Computed values

With r²SCAN+rVV10, we obtain for a parallel-plate capacitor of wurtzite-type Al0.67Sc0.33N(0001) with both Mo(110) plates grounded (8 cation planes thick, ordered alloy with zigzag chains of the rarer cation, bcc Mo strained to fit the film, single domain, with Ti in place of the metal of the electrode's first plane at its top interface, polarized away from the top interface, at the interface that the polarization points toward) (remark: not checked against measurements) a density of atomic contacts across the interface between film-side N and electrode-side Mo of 1.2 per nm², a minimum d(N–Mo) across the interface (film N, electrode Mo) of 2.58 Å, a ⟨d⟩ of N(film)–Mo(electrode) contacts of 2.58 Å, a density of atomic contacts across the interface between film-side Al and electrode-side Mo of 19.3 per nm², a minimum d(Al–Mo) across the interface (film Al, electrode Mo) of 2.74 Å and a ⟨d⟩ of Al(film)–Mo(electrode) contacts of 3.00 Å.